[r²SCAN] GaP: calculated density = 4.13 g/cm3, energy above the convex hull of competing phases = -459 meV per atom, cohesive energy = 3.64 eV per atom; vs measured: density 4.1297 g/cm³ (single crystal, 300 K), cohesive energy 3.68 eV per atom
[r²SCAN] cubic Ir₃Mo in Pm-3m, (111)-oriented surface: work function φ = 5.34 eV
[r²SCAN] hexagonal GaHfNi in P-62m, (0001)-oriented surface, ISPIN = 1: surface energy = 2.26 J/m^2
[r²SCAN] orthorhombic GaNaO₂ in Pna2₁: bulk modulus B = 82 GPa
[r²SCAN] orthorhombic C₂HfN₄ in Pbcn: bulk modulus B = 57 GPa
[r²SCAN] rhombohedral BiInS₂ in R-3m: formation energy from the elements = -0.40 eV per atom
[r²SCAN] monoclinic NbNi₄Rh in Cm: bulk modulus B = 224 GPa
[r²SCAN] SrCu7O12 in Im-3: bulk modulus B = 193 GPa
[HSE06+D3] tetragonal Cu₂GeS₄Sr in I-42m: theoretical bandgap energy = 1.75 eV; vs measured: Cu2GeS4Sr (trigonal): band gap 2.8 eV
[the study of doping limits (r2SCAN+rVV10, against HSE06's band edges)] orthorhombic Au₂O₇Se₂ in Pba2: depth of the n-type pinning level below the bottom of the conduction band = -0.41 eV
[r²SCAN] Sr32ScV7N32 in P1: site magnetic moment (max.) = 0.03 Bohr magnetons, μ_0M = 0.02 T
[r2SCAN+rVV10] monoclinic C₂F₅LaN₄Sr₃ in Cm: formation energy from the elements = -2.64 eV per atom